DFT results

wurtzite AlN, (O_N–Zr_Al) defect complex, charge -1, spin 1/2, about Cs symmetry, nucleus: Al with 3 N at 1.93 to 1.96 Å, 2.7 Å from the atom with the most spin by DD-PBE0 on HSE06 geometries (remark: the isotropic part lacks core polarization) → a_iso(²⁷Al) -77.4 MHz, b(²⁷Al) = (A∥ − A_iso)/2 -5.24 MHz
α-Al2O3 [R-3c], (Y_Al–V_Al) defect complex, charge 0, spin 1/2, about C1 symmetry, nucleus: Al with 6 O at 1.82 to 2.00 Å, 1.87 Å from the atom with the most spin by PBEsol on HSE06 geometries (remark: a lower, rearranged state exists; the isotropic part lacks core polarization) → a_iso(²⁷Al) -18.7 MHz, b(²⁷Al) = (A∥ − A_iso)/2 0.90 MHz